Compound	System	Method	Remark	Stable charge with the Fermi level at the VBM of amorphous InGaZn4O7 [e]	Stable charge with the Fermi level at the CBM of amorphous InGaZn4O7 [e]
O vacancy near the amorphous Al2O3/amorphous InGaZn4O7 interface	a-InGaZn4O7 side, 1.4 Å from interface 2, local coordination 2 In + 2 Zn	HSE	one site in one model; shallow levels aren't counted; a lower structure may be missing	2	0.00